DFT results

- YLu3As2SbBi [Pm]: BEEF-vdW (remark: doubtful: it includes the strain energy of another functional's geometry) mixing energy relative to Lu$_4$As$_2$SbBi and Y$_4$As$_2$SbBi in the P2/m structure 0.406 meV per atom